DFT results

| Compound | Symmetry | Case | Method | Ionization energy [eV] |
|---|---|---|---|---|
| La₄N₃H₃ | P2/m | (100)-oriented surface, 12.0 Å film | GGA-PBEsol | 3.97 |